Formula & Symmetry & Case & Functional & Computed smallest direct gap [eV] \\
\hline
Ge2SeTe & Pmn21 & +1.2% biaxial strain in the (010) plane & hybrid DFT (HSE06) & 1.115 \\
TaNa$_{3}$F$_{8}$ & C2/c, monoclinic & +2% (100) biaxial strain & DFT (PBEsol) & 4.998 \\
TiSn$_{2}$Ge$_{3}$Se$_{12}$ & P1, triclinic & in the Sn$_{2}$SiGe$_{3}$Se$_{12}$ lattice & TPSSh & 1.683 \\
Sn$_{2}$HgCdS$_{4}$ & I$\bar{4}$2m, tetragonal & - & SOGGA & 0.523 \\